Crystal	Symmetry	Theory	Remark	Hole effective mass (harmonic mean over directions) [m_0]
Rb₃NbO₈	I4̄2m, #121	revTPSS	doubtful	4.370